| crystal | space group | case | functional | remark | result |
|---|---|---|---|---|---|
| surface step SiCl$_3$N(C(CH$_3$)(NCH$_3$))(CH$_3$)* → Me-amd* + SiCl$_3$* on the Ni/Si-terminated NiSi(010) surface (axes b < a < c) | - | Me-amd: N,N'-dimethylacetamidinate | RPBE//rev-vdW-DF2 | a lower, chelated state may have been missed; may include a sideways shift of the top layer, which this method favours; the saddle is mainly another motion than the bond's breaking | activation energy from the adsorbed reactant 1.41 eV |
| HfSiO4 | I41/amd | Au migration by the interstitial mechanism, path: the lowest for long-range travel along one line, charge -1 | HSE06 | a rival form or path lies close; not checked against measurements | lowest principal component of the activation elastic dipole tensor, transition state minus the orientation average of the ground state (positive if the crystal expands) -3.9 eV; intermediate principal component of the activation elastic dipole, saddle point minus orientation-averaged ground state (positive if it expands the crystal) -1.0 eV; ΔP$_{max}$, largest principal elastic dipole of the transition state after subtracting the orientation-averaged ground-state dipole (positive for dilatation of the crystal) 10.0 eV |
| monoclinic ZrO2 | P21/c | N on O's site next to Y on Zr's site, charge +1, spin 1/2, on the O site with 3 Zr at a mean 2.09 Å, about C1 symmetry, nucleus: Zr with 6 O at 2.07 to 2.28 Å and 1 N at 2.28 Å, 2.28 Å from the atom with the most spin | r²SCAN on HSE06 geometries | the isotropic part lacks core polarization; in a test radical the isotropic part was over 25% off the all-electron value | Zr-91 spin-dipolar hyperfine constant A$_{dip}$ (A∥ = A$_{iso}$ + 2A_dip) 0.71 MHz |
| I adsorbed on clean Ru(0001), coverage 11.9 nm⁻² | - | reaction 1/2 I2(g) → I(surface), A = 0.76 nm² per surface cell | r²SCAN+rVV10 | this method missed its lab check; a rebuilt layer, which a real surface needn't reach | coverage-averaged reaction energy, 0 → this coverage -1.27 eV; incremental reaction energy, averaged from 7.9 per nm² up to this coverage -0.10 eV |
| amorphous InGaZnO_x (In/Ga/Zn molar ratio 1/2/1) | - | Ga atom (bonded to 4 O; 3.85 Å from the defect) at interstitial H (charge -1; as a hydroxyl; nearest metals In at 2.5 Å, Zn at 2.6 Å, In at 2.7 Å, In at 2.7 Å and Zn at 2.8 Å) | r2SCAN | such values missed their lab check; a learned potential made the glass; it may ionize in a larger cell; metals trap two of the electrons, and in HSE06 such forms are almost never as stable as charge +1; includes a lasting rearrangement of the glass | C_Q(⁷¹Ga) 22.4 MHz; η$_Q$ 0.81 |
| H-Si(111) with one Si-H bond on each topmost Si atom | - | one impact of a neutral 25 eV Ar atom, θ = 0°, impact point 0.1 Å from the uppermost Si atom, impact parameter 0.10 Å to an H at +1.5 Å and 0.10 Å to an Si at 0 Å relative to the top, T$_s$ = 0 K, at the instant of maximum projectile force | PBEsol on r²SCAN geometries | not checked against measurements; one trajectory, not a mean | potential energy with respect to the substrate at rest and the projectile at infinite separation 7.07 eV |
| pristine Cu(111) | - | C atom (bonded to 3 H and C; C-C 1.51 Å; one of 6 alike) of intact adsorbed Ti(OiPr)4, surface coverage 0.67 nm⁻² | r²SCAN ΔSCF on r²SCAN+rVV10 geometries | its lab check passed, but had no case like this; the hole is probably overscreened in this small cell | C 1s core-level binding energy (CLBE, Fermi-level reference, aligned to one measured peak) 285.28 eV |
| amorphous HfOF2 | - | reaction Hf* + 4 F* + 2 Sn(acac)2(g) → Hf vacancy + HfF2(acac)2(g) + 2 SnF(acac)(g) at a top Hf atom (originally bonded to 6 F), 1.39 nm² cell | rev-vdW-DF2//r²SCAN+rVV10 | r2SCAN+rVV10 missed its lab check on which materials etch; one site of one small amorphous model | ΔE$_{overall}$ per atom removed 1.38 eV |
| amorphous In-Ga oxide (In:Ga = 3:1) | - | In atom (bonded to 6 O at 2.12 to 2.28 Å), defect-free, quenched sample 5 | LAK on r²SCAN geometries | such values missed their lab check, which had only other elements; a learned potential made the glass | nuclear quadrupole interaction constant C_Q(¹¹⁵In) 112 MHz |
| HF-mediated Si–N bond cleavage in the Si(OH)$_3$-NHSiH$_3$ cluster model of SiN_x in water | - | etchant at 1 mol/L, no additional explicit waters, associative path | ωB97M-V/SMD//B3LYP-D4 | this method missed its lab check; ωB97M-V's Si-N barriers are far below those from measured etch rates | electronic part (gas phase) of the Gibbs activation barrier at 25 °C 30.8 kJ/mol; implicit solvation contribution to the free energy barrier at 25 °C -27.4 kJ/mol; ΔZPE term of the free-energy barrier ΔG‡ at 25 °C 15.3 kJ/mol; thermal enthalpy part of the Gibbs energy barrier at 25 °C -4.3 kJ/mol; entropy correction (-TΔS) to the Gibbs activation energy at 25 °C 35.8 kJ/mol |
| bixbyite In2O3 | Ia-3 | Zn on In's site next to interstitial H, on the In site with 6 O neighbours at a mean 2.19 Å, net spin 1 μB at charge +1 and 0 μB at charge 0, in a metastable form at charge 0 | DD-r²SCAN | - | (+1/0) CTL above the VBM 1.08 eV; (+1/0) CTL below the CBM 2.44 eV |
| a-GaZnO (Ga:Zn = 2:1) | - | O atom (bonded to 2 Ga and 2 Zn; 3.33 Å from the defect) at interstitial H (charge -1; as a hydroxyl; nearest metals Ga at 2.4 Å, Zn at 2.7 Å, Ga at 2.7 Å, Ga at 3.0 Å and Zn at 3.1 Å) | r2SCAN | not checked against measurements; a learned potential made the glass; metals trap two of the electrons; without the cell's charged background, about 0.2 eV higher per unit of positive charge; with the core hole its sign may differ | initial-state ΔBE(O 1s) vs. the O mean in the defect-free film -0.44 eV; O 1s binding energy shift without final-state effects, relative to the same atom in the absence of the defect -0.58 eV |